Computed values

compound	space group	system	functional	electron effective mass [m_e]
monoclinic Ca4MgCdP2As2	#8	-	DFT (PBEsol)	0.36
triclinic C4H6N4O3S2	#2	at 3 gigapascals	r2SCAN+D3(BJ)-ATM	2.56